Computed values

BAl3N2P2 (P3m1); r2SCAN; ΔE_f: -0.39 eV/atom